HfTiO4 in I41/a, Ti on Hf's site, in the growth that favours it most
functional: r²SCAN with HSE06 band edges
formation energy ΔEf with the Fermi level at the center of the bandgap: 0.67 eV